First-principles data

NaTl2AlF6 (Fm-3m, cubic), (110) face, film 8.8 angstroms in thickness by r²SCAN => electron affinity 2.55 eV
MgSnBi2 (I-42d), (110) surface, 14.2 Å film by r²SCAN => electron affinity 4.22 eV
In3AlN3P (P3m1, trigonal), (11-20) face, film 7.1 angstroms in thickness by HSE12 (remark: doubtful: this k-mesh is coarse for a metal) => electron affinity 4.02 eV
Ra2PbTeO6 (Fm-3m, cubic), (110) face, film 12.3 angstroms in thickness by HISS => electron affinity 2.62 eV